calcite-type manganese carbonate | LDA (remark: doubtful) | hole eff. mass (directional harmonic avg.) 3.043 m_0
Zn3Mg4O7 (R-3m), at a pressure of 2 GPa | LAK | hole eff. mass (directional harmonic avg.) 1.288 m_0